ZnAl (P4/nmm), (100) surface, 12.7 Å film; HSE06; density of states within about 0.2 eV of the Fermi level 0.296 states/eV per atom